bare Si(100) slab with p(2×2) dimer buckling, Si atom (in C3H9Si; bonded to 3 C, and to Si of the surface) of the adsorbed product of the step SiMe3Cl → SiMe3* + Cl*, coverage = 0.85/nm2; PBEsol ΔSCF on r2SCAN+rVV10 geometries (remark: its lab check passed, but had no case like this; the product may have lower forms); Si 2p3/2 XPS peak position on a binding-energy scale zeroed at the adsorbate-free surface's vacuum level and calibrated with one measured line 104.82 eV; Si 2p3/2 binding energy shift relative to the substrate peak 0.48 eV
am-SiO$_2$ with a surface concentration of 4.1 Si-CH$_3$ moieties per nm², surface Si atom (bonded to 2 O and C, and to Cl of the adsorbate; 1.9 Å below the adsorbate-free surface's top heavy atom) beside reacted HfCl4 (split into Cl3Hf (on O) and Cl (on Si)), coverage = 0.69/nm2; HSE06 ΔSCF on r2SCAN+rVV10 geometries (remark: its lab check passed, but had no case like this; one small patch, and a learned potential made the glass; other products may be lower); Si 2p3/2 XPS peak position on a binding-energy scale zeroed at the adsorbate-free surface's vacuum level and calibrated with one measured line 107.64 eV; Si 2p3/2 binding energy shift relative to the substrate peak -0.46 eV
clean NiSi(010) (Pnma setting, b the shortest axis), surface Si atom (bonded to 4 Ni and Si, and to Ge of the adsorbate; 0.1 Å above the adsorbate-free surface's top heavy atom) beside reacted GeH4 (split into GeH3 (on Ni and Si) and H (on Si)), coverage = 0.89/nm2; RPBE ΔSCF on r2SCAN+rVV10 geometries (remark: its lab check passed, but had no case like this; the thin slab distorts; the surface is metastable, as it has a lower form; other products may be lower); Si 2p3/2 core-level binding energy relative to E$_F$ (calibrated against one experimental peak) 99.45 eV; Si 2p3/2 binding energy shift relative to the substrate peak -0.22 eV